Computed values

r2SCAN+rVV10 gives a Cl atom (in Cl3H5HfN3Ti; bonded to Ti; accepting 2 H bonds from N) of the adsorbed product of the step Hf-N-H* + TiCl4 → Hf-N-TiCl3* + HCl (earlier: HfCl4 binds at N-H and loses Cl as HCl, then NH3 replaces the grafted group's Cl with NH2, releasing HCl (three times)) on NH2- and NH-covered beta-phase Si3N4(0001) (6.0 and 6.0 per nm², respectively) (coverage 0.67 per nm²) (remark: the product may have lower forms) a bond length d(Cl-Ti) of 2.54 Å, a smallest hydrogen–acceptor separation in hydrogen bonds donated to this atom by nitrogen of 2.26 Å and a height relative to the topmost heavy atom of the surface before adsorption of 2.1 Å.
r2SCAN+rVV10 gives a Cl atom (in Cl3Ti; bonded to Ti, and to Co of the surface; one of 3 alike) of the adsorbed product of the step TiCl4 → TiCl3* + Cl* on clean (0001) surface of cobalt (coverage 1.19 per nm²) (remark: the product may have lower forms) a bond length d(Cl-Ti) of 2.29 Å, a d(Cl–Co_surf) of 2.49 Å and a height relative to the topmost heavy atom of the surface before adsorption of 2.6 Å.
r2SCAN+rVV10 predicts that a Cl atom (in Cl3Ti; bonded to Ti) of the adsorbed product of the step TiCl4 → TiCl3* + Cl* on clean (111) surface of iridium (coverage 0.98 per nm²) (remark: the product may have lower forms) has a bond length d(Cl-Ti) of 2.20 Å and a height relative to the topmost heavy atom of the surface before adsorption of 3.8 Å.